Computed values

[DFT-LDA] rhombohedral Pd7Te2 (palladium telluride) (R-3): bulk modulus B = 170 GPa
[r²SCAN] MgPd2Ga (Fm-3m): volumetric mass density = 8.56 g/cc, energy above the convex hull of competing phases = -8 meV atom⁻¹, cohesive energy (E_coh) = 3.90 eV/atom, density of states at the Fermi level = 0.37 per eV per atom
[r²SCAN] V7Te (Fd-3m) (remark: the magnetic order is undecided): total magnetic moment per atom = 0.10 Bohr magnetons per atom
[r²SCAN] rhombohedral BiAlCl4 (bismuth aluminum chloride) (R3): volume = 39.9 A^3/atom
[r²SCAN] hexagonal YNi48Rh15 intermetallic (P-6m2): elastic shear modulus = 63 GPa, Young's modulus = 173 GPa
[r²SCAN] monoclinic Ru3Ga intermetallic (C2): total magnetic moment per atom = 0.00 Bohr magnetons per atom
[HSE] monoclinic AgCdInSe3 (silver cadmium indium selenide) (Cm): computed bandgap energy = 0.74 eV
[r²SCAN] trigonal BaZn2B3As2N3 (P321): bulk modulus B = 59 GPa
[the study of a defect in HSE06 (with r²SCAN's lattice and size correction)] orthorhombic Ca3Hf2O7 (calcium hafnium oxide) (Cmc21), H(i) defect: depth of the hydrogen interstitial donor level below the conduction band edge, from HSE06 = 2.08 eV, E_A − E_VBM of the defect (HSE06) = 4.10 eV, HSE06 depth of the defect's deepest level from the nearer band edge = 2.08 eV, E_f(H_i⁺, E_F = E_VBM) from HSE06 referenced to H2(g) = -2.20 eV
[r²SCAN] orthorhombic LaY(BO3)2 (Pmc21): volumetric mass density = 4.80 g/cc, energy above the convex hull of competing phases = 13 meV atom⁻¹, cohesive energy (E_coh) = 7.07 eV/atom
[r²SCAN] orthorhombic BaCuInS3 (barium copper indium sulfide) (Cmcm): volumetric mass density = 5.14 g/cc, energy above the convex hull of competing phases = 46 meV atom⁻¹, cohesive energy (E_coh) = 4.06 eV/atom
[r²SCAN+rVV10] tetragonal Cu3SiSe4 (I-42m): bulk modulus B = 79 GPa
[r²SCAN+rVV10] orthorhombic Ta9W intermetallic (Cmmm): average surface energy of the equilibrium crystal shape = 3.16 J/m2, largest {hkl} Wulff area fraction = 28 %, equilibrium crystal shape (ECS) flatness = 1, elongation of the Wulff shape = 1.01, equilibrium morphology sphericity = 0.97, formation energy E_f of 5 nm NPs = 0.454 eV/atom
[r²SCAN+rVV10] Be6CdH12 (R-3): volumetric mass density = 1.60 g/cc, cohesive energy (E_coh) = 2.78 eV/atom
[a learned potential, on slabs that it relaxed and DFT didn't] La2Sn2O7 (Fd-3m): area-weighted surface energy of the Wulff shape (MLIP-relaxed slabs, no DFT relaxation) = 1.45 J/m2, surface area share of the dominant form in the equilibrium morphology (slabs relaxed by ML potential, not DFT) = 100 %, flatness of the equilibrium crystal shape from slabs relaxed with a machine-learning potential rather than DFT = 1, equilibrium morphology elongation (slabs optimised with an ML potential, not with DFT) = 1, equilibrium morphology sphericity (slabs optimised by ML potential, not by DFT) = 0.90
[GGA-PBEsol] cubic Dy6Ni16Si7 (dysprosium nickel silicide) (Fm-3m): volumetric mass density = 8.96 g/cc, density of states at the Fermi level = 0.73 per eV per atom
[r²SCAN] orthorhombic Y2NiSi3 (yttrium nickel silicide) (Fmmm): elastic shear modulus = 80 GPa, Young's modulus = 194 GPa
[HSE] orthorhombic Cs2Y2OF6 (Immm): total magnetic moment per atom = 0.00 Bohr magnetons per atom
[r²SCAN] hexagonal Hf5GaGe3 (hafnium gallium germanide) (P63/mcm): total magnetic moment per atom = 0.00 Bohr magnetons per atom
[GGA-PBEsol] hexagonal Ti3Mo2GeC4 (P63/mmc): elastic shear modulus = 142 GPa, Young's modulus = 357 GPa
[r²SCAN] rhombohedral LiAg3Ta4O12 (lithium silver tantalum oxide) (R3c): clamped-ion permittivity ε_∞ computed with the r2SCAN functional = 5.43
[r²SCAN] Aurivillius-phase SBT (Cmc21), (511) slab: surface energy σ = 1.13 J/m2
[r²SCAN] trigonal BaSrMn2O6 (barium strontium manganese oxide) (P31m): volumetric mass density = 5.43 g/cc, cohesive energy (E_coh) = 5.33 eV/atom
[r²SCAN] monoclinic Li3Mg2Be2Al3S10 (P21): elastic shear modulus = 27 GPa, Young's modulus = 70 GPa